| Compound | Space group | Functional | Colour CIELAB (L*) | Colour CIELAB (a*) | Colour CIELAB (b*) | Colour CIELAB (C*) |
|---|---|---|---|---|---|---|
| GaNiSc | Pnma | DFT (r2SCAN) | 78 | 0.00 | 2 | 2 |
| ScAu | Cmcm | DFT (r2SCAN) | 78 | 3 | 16 | 16 |
| Ge4PtSr2Zn3 | P-4m2 | DFT (r2SCAN) | 73 | 5 | -7 | 8 |
| La3Rh8Pt | R-3m | DFT (r2SCAN) | 83 | 1 | 5 | 5 |
| LaNiSn | C2/m | DFT (r2SCAN) | 74 | -1 | 3 | 4 |
| Au5K3Tl | Imma | DFT (r2SCAN) | 77 | 4 | 0.00 | 4 |
| Hf2TiRh3 | P-3m1 | DFT (r2SCAN) | 65 | 7 | -3 | 8 |
| AgSbSn2 | R-3m | r2SCAN+rVV10 | 92 | 0.00 | -1 | 1 |
| RuSi | C2/m | DFT (r2SCAN) | 72 | -2 | -5 | 5 |
| Sr2RhN2 | I4/mmm | DFT (r2SCAN) | 65 | 1 | -13 | 14 |
| Hf5Rh4Ta | P4/mmm | DFT (r2SCAN) | 76 | 6 | 12 | 13 |
| MgZr4Zn3 | P4/mmm | DFT (r2SCAN) | 80 | -1 | 0.00 | 1 |
| CuFeP | P4/nmm | DFT (r2SCAN) | 78 | 1 | 11 | 11 |
| Cu2Mg8Ni | C2/m | DFT (r2SCAN) | 91 | 0.00 | 1 | 1 |
| BaNiSi | Cmce | DFT (r2SCAN) | 73 | 1 | 11 | 11 |
| Pd5PtSb2 | Pbam | DFT (r2SCAN) | 84 | -2 | 4 | 4 |
| AuPd4Pt4 | I4/mmm | DFT (r2SCAN) | 87 | 1 | 4 | 4 |
| Au2YZn2 | I4/mmm | DFT (r2SCAN) | 81 | 11 | 11 | 16 |
| In3Pt4SnY2 | P-4m2 | DFT (r2SCAN) | 75 | 3 | 3 | 4 |
| GeRuSc | Pnma | DFT (r2SCAN) | 76 | -1 | 3 | 3 |
| Mg4Pt3Zn | I4/mmm | DFT (r2SCAN) | 86 | 4 | 2 | 4 |
| Au12Ca2Cu5 | R-3m | DFT (r2SCAN) | 82 | 5 | 10 | 12 |
| Ge2NiZr | P4/nmm | DFT (r2SCAN) | 78 | -2 | 3 | 4 |
| CoNNi2Zn | P4/mmm | DFT (r2SCAN) | 70 | 1 | 6 | 6 |
| Ga2Ti3W | P4/mmm | DFT (r2SCAN) | 79 | -2 | 3 | 3 |
| ScSe4Sr2Y | P2/m | r2SCAN+rVV10 | 34 | 22 | -7 | 23 |
| AuSnSrZn2 | Imm2 | DFT (r2SCAN) | 84 | 1 | 8 | 8 |
| MgZrNiPt | F-43m | DFT (r2SCAN) | 70 | 3 | -5 | 6 |
| BaAg8As4 | I4/m | DFT (r2SCAN) | 71 | -1 | -1 | 2 |
| Sr2Zn5Ga | Cmcm | DFT (r2SCAN) | 85 | -3 | 10 | 10 |
| Au8Ta | I4/mmm | DFT (r2SCAN) | 82 | 1 | 10 | 10 |
| CoGaSc2 | Fm-3m | DFT (r2SCAN) | 76 | 0.00 | 1 | 1 |